Crystal; Space group; Case; Functional; Remark; Result
low-density a-InGaZnO4 (ρ = 5.24 g/cm³); -; "In atom (bonded to 6 O; 2.69 Å from the defect) at an O vacancy (charge +2; the missing O was bonded to 1 In and 2 Ga; nearest metals Ga at 1.9 Å, Ga at 2.2 Å, In at 2.7 Å, Ga at 3.2 Å and Zn at 3.5 Å)"; HSE06 on r2SCAN geometries; "such values missed their lab check, which had only other elements; a learned potential made the glass"; ¹¹⁵In quadrupole coupling C_Q (eQV_zz/h) 332 MHz
alpha-quartz SiO2; P3221; Al on Si's site next to C on Si's site, charge +1, spin 1, about C1 symmetry, nucleus: O with 1 Si at 1.68 Å and 1 Al at 1.81 Å, 4.07 Å from the atom with the most spin; r2SCAN on HSE06 geometries; -; "CQ(¹⁷O) -8.06 MHz; Voronoi atomic spin population ρ 0.549 electrons"
ferroelectric orthorhombic (Pca2_1) ZrO2 with 6.25% uncompensated oxygen vacancies (per O site); -; stress-free Zr32O60 supercell, uniform ferroelectric switching through the tetragonal phase; r2SCAN+rVV10; not checked against measurements; "energy of the switched state relative to the initial state, with the dopant sites unchanged 0.3 meV per formula unit; Ps along c (ΔP/2) 57.8 μC cm⁻²"
bond scission of adsorbed CH3CO that gives CH3C* and O* on molybdenum (110); -; -; harmonic transition-state theory on r2SCAN+rVV10//rev-vdW-DF2; the same calculation in rev-vdW-DF2 missed its lab check on barriers; "log10 of the forward rate constant in s⁻¹ at 200 °C 10.7; log10 of the forward rate constant in s⁻¹ at 300 °C 11.2; log10 of the forward rate constant in s⁻¹ at 400 °C 11.5; lg(k_rev/s⁻¹) at 300 °C, site-normalised, unit coverages -5.3"